First-principles data

With r2SCAN, we obtain for the Rh vacancy on MnP-structured RhSi(001) with Si termination (unreconstructed surface, lowest-energy termination) (remark: not checked against measurements; a lower path may exist; may depend on the cell's size; this ideal face wouldn't be stable in equilibrium) a Vineyard attempt frequency along [010] of 5.0 THz and an abs(ν‡), imaginary mode at the transition state, along [010] of 2.0 THz.
With r2SCAN, we obtain for the aluminum adatom on the aluminum-terminated (11-1) face of CuAl (C2/m) (topmost atoms moved to the most stable positions found in the ideal cut's cell, axes with β = 125°) (remark: not checked against measurements; another, rearranged cut of this plane is lower; this form of the face wouldn't be stable in equilibrium) a Vineyard attempt frequency along [1-10] of 7.7 THz and an abs(ν‡), imaginary mode at the transition state, along [1-10] of 1.5 THz.